DFT results

Al4 Ir2 Ni1 Pt1 [P4mm] | DFT (PBEsol) | DOS within ~0.4 eV of E<sub>F</sub>: 0.291 states/eV per atom
PdAu2Cu4Sn5 [P3m1], neutral Pd-on-Cu antisite (site 3 of 4), 36-atom cell | DFT (PBEsol) | DOS within ~0.4 eV of E<sub>F</sub>: 0.418 states/eV per atom
Ba5 In2 Sn1 [Fmmm] | N12 | DOS within ~0.4 eV of E<sub>F</sub>: 1.158 states/eV per atom
LaAg9Zn3 [P-1], neutral Zn-on-Ag antisite (14-fold site), 26-atom cell | r2SCAN meta-GGA | DOS within ~0.4 eV of E<sub>F</sub>: 0.384 states/eV per atom
Ge4 Rh6 Zr1 [P-6m2], point defect Sn<sub>Ge</sub> (6-fold site), doped with 25% tin | DFT-LDA | DOS within ~0.4 eV of E<sub>F</sub>: 0.469 states/eV per atom
Ti4Ru5Si [P4/mmm] | DFT (PBEsol) | DOS within ~0.4 eV of E<sub>F</sub>: 0.254 states/eV per atom
Al1 Cr3 Hf2 [R-3m], neutral point defect Al<sub>Hf</sub>, cell size N<sub>atoms</sub> = 24 | DFT (PBEsol) | DOS within ~0.4 eV of E<sub>F</sub>: 1.039 states/eV per atom
Ge3 Sc10 Te3 [P-62m], point defect Bi<sub>Sc</sub> (next to 3 Ge, 10 Sc and 2 Te), 1 in every 20 substituted | DFT (PBEsol) | DOS within ~0.4 eV of E<sub>F</sub>: 0.800 states/eV per atom